AsBa₂LuO₆ (Fm-3m, cubic); TASK; effective mass of electrons 0.45 m_e
GeO₄Zr (Cmmm, orthorhombic); DFT-r2SCAN; effective mass of electrons 0.41 m_e
Au₂BaS₂Se₂Sn (C2, monoclinic); DFT-PBEsol; effective mass of electrons 0.39 m_e
KNa2VSe4 (I-42m); r²SCAN+D3(BJ); effective mass of electrons 1.08 m_e
LiTiPtIn (F-43m); DFT-PBEsol (remark: doubtful: two programs disagree under PBEsol); effective mass of electrons 0.87 m_e
As₃In₆P₂Sb (P-4m2, tetragonal); DFT-HSE06; effective mass of electrons 0.03 m_e
BrCaO₆Tl (P312, trigonal); DFT-r2SCAN; effective mass of electrons 0.46 m_e
Rb2ZnSiTe4 (I-42m); DFT-PBEsol; effective mass of electrons 0.34 m_e
Au₃Br₆CsK₂ (C2/m, monoclinic); DFT-HSE06; effective mass of electrons 0.54 m_e
AsBa₃N (P6₃/mmc, hexagonal); DFT-PBEsol; effective mass of electrons 0.30 m_e
AgBaBiSr (F-43m, cubic); DFT-r2SCAN (remark: doubtful: the gap is so narrow that the bands may be inverted); effective mass of electrons 0.14 m_e
HgSc₂Se₄ (P-42m, tetragonal); mBEEF; effective mass of electrons 0.26 m_e